Q: What does DFT (PBEsol) give for Ir7Al (I4/mmm, no. 139) (remark: without LO-TO splitting)?
A: The highest Γ-point phonon frequency is 281 cm^-1.

Measurements on unstrained GeO2 (quartz, P3121) find a refractive index of 1.735.
Task: estimate the G0W0+BSE result for alpha-cristobalite GeO2 (P41212) (-2.4% uniaxial strain along [110]).
Answer: EB of the lowest-lying direct exciton 0.820 eV and refractive index at 589 nm including excitonic effects 1.735

Task: estimate the HSE06 hybrid DFT result for CaSiSe3 (Pm-3m, no. 221).
Answer: E_f -0.59 eV per atom

Q: What does r2SCAN+D3(BJ)-ATM give for C8H6Te2 (P21/c) (remark: doubtful)?
A: The harmonic mean of the directional hole effective masses is 1.530 m_0.

Q: What does PET-OMAD-S (machine-learned potential) give for Li3AsO4 (lithium orthoarsenate) (P-43n, no. 218) (-3% (001) biaxial strain)?
A: The E_strained − E_unstrained is 8.525 meV per atom and the average of the two in-plane principal stresses (tension taken as positive) is -4.783 GPa.

Task: estimate the OFR2 result for Hf4Pt4AlInSb2 (I-4).
Answer: E_f -1.02 eV per atom

Task: estimate the HSE06 hybrid DFT result for DySnO (P4/nmm, no. 129) (remark: not the ground state).
Answer: volume per atom 20.4 Å^3/atom

Q: What does r2SCAN meta-GGA give for Sr3MnO (Pm-3m, no. 221)?
A: The magnetic moment is 0.98 μB/atom.

Task: estimate the r2SCAN meta-GGA result for Cu2ZnHfS4 (P-42m, no. 111).
Answer: E_f -0.96 eV per atom

Task: estimate the DFT (PBEsol) result for MnRh5Co2 (I4/mmm, no. 139).
Answer: volume per atom 12.6 Å^3/atom

Q: What does HSE06+D3 give for ScBr2I (C2/m, no. 12) (+2.4% (001) biaxial strain)?
A: The volume per atom is 36.1 Å^3/atom.

Q: What does HSE06+D3 give for C6H8N10O10 (P-1, no. 2) (+0.8% (010) biaxial strain)?
A: The calculated VBM–CBM gap is 3.56 eV.

Task: estimate the PBEsol+SOC result for Na3ReH6 (Fm-3m, no. 225).
Answer: magnetic moment 0.19 μB/atom

Task: estimate the DFT-LDA result for MnAg3Se4 (I-42m, no. 121) (ferromagnetic).
Answer: average DOS within approximately ±0.4 eV of the Fermi level 0.474 states/eV per atom, spin polarisation near the Fermi level 52.21 % and largest atomic spin magnetic moment 2.349 μB

Task: estimate the DFT (PBEsol) result for WMoO6 (P3m1, no. 156) (ordered P3m1 structure with 67% unlike-atom pairs).
Answer: harmonic mean of the directional hole effective masses 1.891 m_0 and energy relative to the R3m ordering -0.302 meV per atom

Task: estimate the DFT (PBEsol) result for Nb2NiAs (P21/m, no. 11).
Answer: bulk elastic modulus 211 GPa

Q: What does DFT (PBEsol) give for Fe2Co2Si (R-3m, no. 166) (remark: without LO-TO splitting)?
A: The highest Γ-point phonon frequency is 356 cm^-1.

Task: estimate the HSE12s result for Cd2ZnS2Te (P3m1, no. 156).
Answer: calculated lowest direct bandgap 0.573 eV

Task: estimate the TPSS result for Cd2SnS2Te (P-3m1, no. 164) (remark: doubtful: it includes the strain energy of another functional's geometry).
Answer: E_f -0.41 eV per atom

Task: estimate the r2SCAN meta-GGA result for Ti2Pt3Ni3 (Pmmm, no. 47) (+1% uniaxial deformation along [010]).
Answer: E_strained − E_unstrained 0.917 meV per atom and stress along the uniaxial loading direction (positive for tension) 2.451 GPa

Q: What does HSE12s give for Ag2CdGeSe3Te (Cm)?
A: The calculated VBM–CBM gap is 0.82 eV.

Q: What does HSE06 hybrid DFT give for Fe9Al2Ga (C2/c, no. 15)?
A: The calculated VBM–CBM gap is 0.00 eV.

Q: What does DFT (PBEsol) give for CuInSn (R-3m, no. 166)?
A: The average DOS within approximately ±0.2 eV of the Fermi level is 0.421 states/eV per atom.

Q: What does r2SCAN meta-GGA give for Tl2PdS2 (Cmc21, no. 36) (constrained to the K2PdS2 lattice)?
A: The mean nearest-neighbor separation is 2.672 Å and the average first-shell bond length around the Tl site is 3.547 Å.